compound & space group & case & theory & remark & result \\
\hline
CrCo & Pmma, #51 & - & PBEsol & - & density of states within about 0.2 eV of the Fermi level 1.059 states/eV per atom; mean Fermi velocity 3.049 10⁵ m/s \\
(10-10)-oriented Sc$_2$Pt$_3$Sn surface & P-3m1, #164 & film thickness 4.0 Å & r²SCAN & doubtful & density of states within about 0.2 eV of the Fermi level 0.535 states/eV per atom \\
(11-20)-oriented Ta$_3$W$_2$Mo surface & P3m1, #156 & film thickness 4.6 Å & r2SCAN+SOC & - & density of states within about 0.2 eV of the Fermi level 1.254 states/eV per atom \\
(100)-oriented CaAg$_2$Ga surface & Pnma, #62 & film thickness 7.7 Å & LDA & doubtful & density of states within about 0.2 eV of the Fermi level 0.473 states/eV per atom \\
Co$_2$AlSi & - & (110) film, film thickness ~8 Å, plane indexed on the ordered lattice, Ga replacing the outermost Al atoms & r²SCAN & - & density of states within about 0.2 eV of the Fermi level 0.354 states/eV per atom; spin polarisation near the Fermi level 31.54 %; largest spin moment on one atom 1.046 μB \\
Ba$_3$Mg$_2$ & P4/mmm, #123 & - & r2SCAN+SOC & - & density of states within about 0.2 eV of the Fermi level 0.986 states/eV per atom \\
BaCo2B2 & I4/mmm & - & HSE12 & - & density of states within about 0.2 eV of the Fermi level 0.183 states/eV per atom \\
Ni2Ag2In5Bi & P3m1 & - & r²SCAN & - & density of states within about 0.2 eV of the Fermi level 0.459 states/eV per atom \\
InSn & Pmmn & (001) surface, 6.7 Å film & LDA & - & density of states within about 0.2 eV of the Fermi level 0.390 states/eV per atom \\
RuIr$_2$Cu$_2$Al$_4$ & I-4m2, #119 & - & HSE06 & - & density of states within about 0.2 eV of the Fermi level 0.567 states/eV per atom \\
(101)-oriented Y$_2$SiS surface & I4$_1$/amd, #141 & film thickness 10.1 Å & HSE06 & - & density of states within about 0.2 eV of the Fermi level 0.160 states/eV per atom \\
Ba2Au2Sn & Immm & (100) surface, 9.5 Å film & HSEsol & doubtful & density of states within about 0.2 eV of the Fermi level 0.419 states/eV per atom \\
(10-10)-oriented HfPtAl surface & P-62m, #189 & film thickness 6.1 Å & vdW-DF2 & - & density of states within about 0.2 eV of the Fermi level 1.036 states/eV per atom \\
Mg3Sc3Pd2Au & - & (10-10) film, about 12 Å thick (on the ordered crystal's own axes), with Cd for the outermost Mg & HSE06 & - & density of states within about 0.2 eV of the Fermi level 0.707 states/eV per atom \\
(100)-oriented Ca$_2$Ni$_2$Ga$_3$ surface & C2/m, #12 & film thickness 13.4 Å & PBEsol & - & density of states within about 0.2 eV of the Fermi level 0.584 states/eV per atom \\
(11-20)-oriented CoPd surface & P-6m2, #187 & film thickness 5.3 Å & HSE06 & doubtful: the cells may be in different spin or electronic states, so their differences needn't come from the stated change & density of states within about 0.2 eV of the Fermi level 0.207 states/eV per atom; spin polarisation near the Fermi level 37.11 % \\